First-principles data

At the r2SCAN+rVV10 level, RaBa2Sb2 (space group Pnma) (remark: the crystal is unstable) shows an energy to give off solid Sb of 2.08 eV per Sb atom.